DFT results

Q: What does PBEsol give for rhombohedral MoNi3Ag4 (space group R3m, #160)?
A: The formation energy is 0.3 eV per atom.

Q: What does WC give for Pb2Hg2Se3Te (space group P3m1) (remark: doubtful: it includes the strain energy of another functional's geometry)?
A: The formation energy is -0.4 eV per atom.

Q: What does PET-OMAD-S (machine-learned potential) give for AuGaSe2 (space group R-3m)?
A: The formation energy is -0.2 eV per atom.

Task: estimate the optB88-vdW result for orthorhombic Sc5Sb (space group Cmmm, #65) (remark: doubtful: it includes the strain energy of another functional's geometry).
Answer: formation energy -0.3 eV per atom

Q: What does rVV10 give for monoclinic TiTa2SnS8 (space group P2/m, #10)?
A: The formation energy is -1.0 eV per atom.

Q: What does rMS-RPBEl give for orthorhombic Ti5Co6Cu (space group Immm, #71) (remark: doubtful: it includes the strain energy of another functional's geometry)?
A: The formation energy is -0.3 eV per atom.

Task: estimate the SOGGA result for Mn5Co6Ga (space group Cmmm) (remark: doubtful: it includes the strain energy of another functional's geometry).
Answer: formation energy -0.1 eV per atom

Q: What does SevenNet-0 (machine-learned potential) give for cubic HfNbIr6 (space group Fm-3m, #225)?
A: The formation energy is -0.7 eV per atom.

Task: estimate the HSE06 result for Sr4SbAsBr2 (space group P21/m).
Answer: formation energy -1.7 eV per atom

Q: What does PBEsol give for tetragonal SrSc2HfO6 (space group P4/mmm, #123)?
A: The formation energy is -3.0 eV per atom.

Task: estimate the WC result for Mg6SiGe3 (space group Immm) (remark: doubtful: it includes the strain energy of another functional's geometry).
Answer: formation energy -0.2 eV per atom

Q: What does HSE06 give for wakefieldite (YVO4) (remark: doubtful: it includes the strain energy of another functional's geometry)?
A: The formation energy is -3.2 eV per atom.

Task: estimate the LDA result for MgAg2Cd (space group P4/mmm).
Answer: formation energy -0.2 eV per atom

Q: What does TM give for Re3S3SeTe2 (space group Cm) (remark: doubtful: it includes the strain energy of another functional's geometry)?
A: The formation energy is -0.2 eV per atom.

Task: estimate the PET-OMat-S (machine-learned potential) result for tetragonal TaPdHg2 (space group P4/mmm, #123).
Answer: formation energy 0.3 eV per atom

Task: estimate the mBEEF result for monoclinic ordered Y2Ga0.5Sc0.5N3 (space group C2/m, #12) (remark: doubtful: it includes the strain energy of another functional's geometry).
Answer: formation energy -1.5 eV per atom

Task: estimate the AM05 result for tetragonal TiMnCo4Si2 (space group P4/nmm, #129) (remark: doubtful: it includes the strain energy of another functional's geometry).
Answer: formation energy -0.6 eV per atom

Task: estimate the r²SCAN result for cubic Mg3GeO (space group Pm-3m, #221).
Answer: formation energy -1.2 eV per atom

Task: estimate the AM05 result for monoclinic Sr3Al2In4 (space group C2/m, #12) (remark: doubtful: it includes the strain energy of another functional's geometry).
Answer: formation energy -0.4 eV per atom

Q: What does BEEF-vdW give for orthorhombic TaIn2O4 (space group Imma, #74) (remark: doubtful: it includes the strain energy of another functional's geometry)?
A: The formation energy is -1.8 eV per atom.

Q: What does HSE06 give for orthorhombic Mo3VS8 (space group Cmcm, #63) (remark: doubtful: it includes the strain energy of another functional's geometry)?
A: The formation energy is -0.9 eV per atom.

Task: estimate the PBEsol result for tetragonal NbAs (space group I41md, #109) (remark: doubtful: it includes the strain energy of another functional's geometry).
Answer: formation energy -0.7 eV per atom

Q: What does rev-vdW-DF2 give for monoclinic Se2I (space group C2/m, #12)?
A: The formation energy is -0.1 eV per atom.

Task: estimate the r2SCAN+rVV10 result for rhombohedral SnCdSeTe (space group R3m, #160).
Answer: formation energy -0.4 eV per atom